{"formula": "cubic CdCl6Cs2Sr", "sg": "Fm-3m, no. 225", "xc": "r2SCAN", "average electron effective mass [m₀]": 0.43}
{"formula": "triclinic SSeTe2W2", "sg": "P1, no. 1", "xc": "rVV10", "remark": "doubtful", "average electron effective mass [m₀]": 0.72}
{"formula": "monoclinic GeI2Sr4Te", "sg": "P2/m, no. 10", "xc": "r2SCAN-L", "average electron effective mass [m₀]": 0.38}
{"formula": "trigonal Ni3Si3Ti2Zr", "sg": "P3m1, no. 156", "xc": "r2SCAN", "average electron effective mass [m₀]": 0.86}
{"formula": "rhombohedral Al3LuO6", "sg": "R3, no. 146", "xc": "PBEsol", "average electron effective mass [m₀]": 0.39}
{"formula": "tetragonal ordered Hg0.8Cd0.2S", "sg": "I-4m2, no. 119", "xc": "MN15-L", "average electron effective mass [m₀]": 0.04}
{"formula": "monoclinic sodium orthotantalate", "sg": "C2/m, no. 12", "xc": "r2SCAN+D3(BJ)-ATM", "remark": "doubtful", "average electron effective mass [m₀]": 1.06}
{"formula": "triclinic AuCsO8Se2", "sg": "P-1, no. 2", "xc": "PBEsol", "remark": "doubtful", "average electron effective mass [m₀]": 3.29}
{"formula": "monoclinic Mg3PbSSe2Te", "sg": "Cm, no. 8", "xc": "HLE17", "average electron effective mass [m₀]": 0.95}
{"formula": "orthorhombic Bi2NbO10Ta", "sg": "Amm2, no. 38", "xc": "HISS", "average electron effective mass [m₀]": 0.86}
{"formula": "rhombohedral NaPSn", "sg": "R3m, no. 160", "xc": "HLE17", "average electron effective mass [m₀]": 0.32}
{"formula": "rhombohedral O6SbScZn2", "sg": "R3, no. 146", "xc": "LDA", "average electron effective mass [m₀]": 0.33}
{"formula": "tetragonal BeGeHgTe4", "sg": "I-4, no. 82", "xc": "r2SCAN", "average electron effective mass [m₀]": 0.25}
{"formula": "monoclinic scandium orthovanadate", "sg": "C2/m, no. 12", "xc": "r2SCAN", "remark": "doubtful", "average electron effective mass [m₀]": 1.78}
{"formula": "monoclinic F4K2OSTe", "sg": "Cm, no. 8", "xc": "PBEsol", "average electron effective mass [m₀]": 1.02}
{"formula": "monoclinic BrClFrK", "sg": "P2/m, no. 10", "xc": "r2SCAN", "average electron effective mass [m₀]": 0.39}